clean (100) face of germanium with p(2×2)-ordered buckled dimers, band of the Hf-Cl stretch of Cl bonded to Hf (2 modes per cell) at the reacting site after the step HfCl4 → HfCl3* + Cl*, 1.3 nm² cell by rev-vdW-DF2 (remark: the product may have lower forms) -> harmonic band position averaged over modes with intensities as weights 366 cm⁻¹
4H-SiC, silicon-on-carbon antisite next to an interstitial fluorine atom (Si_C–F_i), 4H polytype, charge +1, Cs symmetry, local vibrational mode: the 2nd highest of 2, in a phonon gap by PBEsol at r²SCAN's lattice (remark: its lab check passed, but had no case like this) -> ω_harm 656 cm⁻¹
Si0.5Ge0.5(100)-(2×1) with the single dangling bond of every dimer atom passivated by H, band of the bend of SiH bonded to three Ge (mixed with the bend of SiH bonded to two Ge and Si; 2 modes per cell) at the reacting site before the step Si-H* + Hf(NMe2)4 → Si-Hf(NMe2)3* + HNMe2, 1.2 nm² cell by rev-vdW-DF2 (remark: one random arrangement of the alloy) -> harmonic band position averaged over modes with intensities as weights 574 cm⁻¹
OH-terminated amorphous SiO2 (4.1 OH nm⁻²), band of the symmetric Si-Cl stretch of Cl bonded to Si (mixed with the skeletal bend at SiH bonded to two Cl and O; one mode per cell) at the reacting site after the step O-H* + SiHCl3 → O-SiHCl2* + HCl, 1.5 nm² cell by GGA-PBEsol (remark: such values missed their lab check in r2SCAN+rVV10; one small patch, and a learned potential made the glass; the product may have lower forms; less sure, as it couples to atoms that were held) -> harmonic vibrational wavenumber ν̃ 491 cm⁻¹
otherwise H-passivated Si(001)-(2×1) surface, band of the antisymmetric C-H stretch of CH3 bonded to Ge (2 modes per cell) at the reacting site after the step SiH3CH3(g) → SiH3* + CH3* (at the two atoms of one dimer (bare Ge and bare Ge)), 2.4 nm² cell by rev-vdW-DF2 (remark: the product may have lower forms) -> harmonic band position averaged over modes with intensities as weights 3034 cm⁻¹
β-Si3N4(0001) with 6.0 NH2/nm² and 6.0 NH/nm², gain peak (mostly the scissor of NH2 bonded to Hf and Si) in the infrared difference spectrum (after less before, reacting groups only, field normal to the surface, 20 cm-1 line width) of the step N-HfCl3* + NH3 → N-HfCl2(NH2)* + HCl (earlier: HfCl4 binds at N-H and loses Cl as HCl), 1.5 nm² cell by r²SCAN+rVV10 (remark: such values missed their lab check in r2SCAN+rVV10; the product may have lower forms) -> harmonic vibrational wavenumber ν̃ 1528 cm⁻¹
corundum (Al2O3), carbon-for-oxygen substitution next to an interstitial hydrogen atom (C_O–H_i), charge +3, C1 symmetry, local vibrational mode: the 4th highest of 4 by r²SCAN (remark: its lab check passed, but had no case like this) -> ω_harm 949 cm⁻¹, harmonic frequency with ¹³C substituted for ¹²C at the defect C atom 927 cm⁻¹, ω_harm (¹⁶O→¹⁸O, one O at 1.47 Å from defect C) 938 cm⁻¹
GaN(0001), with NH2 on three in four of the top Ga atoms and NH3 on the rest, band of the antisymmetric N-H stretch of weakly hydrogen-bonded NH2 bonded to Ga (the higher in wavenumber of 2 such; 3 modes per cell), 1.0 nm² cell by GGA-PBEsol (remark: the slab has an unscreened polarization field) -> harmonic band position averaged over modes with intensities as weights 3447 cm⁻¹
gaseous SnOCl⁺, singlet, rearranged, cation of: chlorooxotin by ωB97X-D3(BJ) -> harm. freq. (mode 1/3, ascending) 201 cm⁻¹, harm. freq. (mode 2/3, ascending) 596 cm⁻¹, harm. freq. (mode 3/3, ascending) 746 cm⁻¹
gaseous IrF3, name: iridium trifluoride by ωB97X-D3(BJ) -> harm. freq. (mode 1/6, ascending) 136 cm⁻¹, harm. freq. (mode 2/6, ascending) 191 cm⁻¹, harm. freq. (mode 3/6, ascending) 197 cm⁻¹, harm. freq. (mode 4/6, ascending) 664 cm⁻¹, harm. freq. (mode 5/6, ascending) 705 cm⁻¹, harm. freq. (mode 6/6, ascending) 715 cm⁻¹
gaseous InFCl2, name: dichlorofluoroindium by ωB97X-D3(BJ) -> harm. freq. (mode 1/6, ascending) 88 cm⁻¹, harm. freq. (mode 2/6, ascending) 119 cm⁻¹, harm. freq. (mode 3/6, ascending) 121 cm⁻¹, harm. freq. (mode 4/6, ascending) 381 cm⁻¹, harm. freq. (mode 5/6, ascending) 423 cm⁻¹, harm. freq. (mode 6/6, ascending) 622 cm⁻¹
gaseous AsFCl, name: chlorofluoroarsenic by ωB97X-D3(BJ) -> harm. freq. (mode 1/3, ascending) 221 cm⁻¹, harm. freq. (mode 2/3, ascending) 439 cm⁻¹, harm. freq. (mode 3/3, ascending) 697 cm⁻¹